According to r²SCAN+rVV10, Li4HfTe4 (I-42m, #121) has a G of 9 GPa and a Young's modulus (Y) of 24 GPa.
At the LDA level, BiSb2Te3 (P-3m1, #164) shows a G of 28 GPa and a Young's modulus (Y) of 71 GPa.
At the r2SCAN level, TbTaO4 (P2/c) shows a G of 78 GPa and a Young's modulus (Y) of 203 GPa.
At the r²SCAN+rVV10 level, NiIn24As7Se48 (P1, #1) shows a G of 10 GPa and a Young's modulus (Y) of 27 GPa.
According to r2SCAN, Y4AlSe2 (Cmcm, #63) has a G of 32 GPa and a Young's modulus (Y) of 82 GPa.
At the r²SCAN+U level, LiNi3AlO5 (Cm, #8) shows a G of 116 GPa and a Young's modulus (Y) of 289 GPa.
At the r²SCAN+rVV10 level, cubic lithium antimonide shows a G of 29 GPa and a Young's modulus (Y) of 68 GPa.
At the r²SCAN+rVV10 level, CuHg2AlSe4 (I-42m) shows a G of 18 GPa and a Young's modulus (Y) of 50 GPa.
At the r2SCAN level, CoGaGe2 (Cmcm) shows a G of 56 GPa and a Young's modulus (Y) of 144 GPa.
At the r²SCAN+rVV10 level, WCd7Zn8Sn16Sb32 (P-4, #81) shows a G of 23 GPa and a Young's modulus (Y) of 59 GPa.
According to PBEsol, ε-Ag3Sn has a G of 30 GPa and a Young's modulus (Y) of 82 GPa. Measurements on Ag3Sn (Pmmn) find a Young's modulus of 78.9 GPa (nanoindentation).
At the r2SCAN level, Co2GaGe2 (P-3m1, #164) shows a G of 65 GPa and a Young's modulus (Y) of 171 GPa.